Calculated properties

| formula | system | method | remark | barrier to hop into a neighbouring Ru vacancy [eV] |
|---|---|---|---|---|
| Re on Ru's site in amorphous Ru37Ta37N26 | mean over sites | r²SCAN | not checked against measurements; a learned potential made the glass; only 2 sites gave a value; sites were chosen for an easy hop of the host's atom | 1.50 |